According to GGA-PBE, monoclinic Li$_4$H$_3$O$_3$Cl (space group P2$_1$/m) has a mean distance from Cl to its 7 nearest neighbours of 2.525 Å.